Simulation summary

At the r2SCAN+rVV10 with HSE06 band edges level, the tetragonal BaCu<sub>2</sub>O<sub>2</sub> (001)/perovskite PrScO<sub>3</sub> (101) heterointerface (remark: 4f levels left out) shows a valence offset (film less substrate) of 1.68 eV and a conduction offset (film less substrate) of -1.81 eV.

According to r2SCAN+rVV10 with HSE06 band edges, the tetragonal InGaP<sub>2</sub> (100) [zincblende (110)]/monoclinic BiScO<sub>3</sub> (010) heterointerface has a valence offset (film less substrate) of 1.67 eV and a conduction offset (film less substrate) of -0.14 eV.

According to r2SCAN+rVV10, the cubic GaP (110)/tetragonal AlGaAs<sub>2</sub> (100) [zincblende (110)] heterointerface, fit 3 (remark: this method missed its lab check) has a valence offset (film less substrate) of -0.18 eV and a conduction offset (film less substrate) of 0.22 eV.

According to r2SCAN+rVV10 with HSE06 band edges, P-3m1 ZrS2(0001) on Fm-3m CaF2(111) has a valence offset (film less substrate) of 2.52 eV and a conduction offset (film less substrate) of -5.30 eV.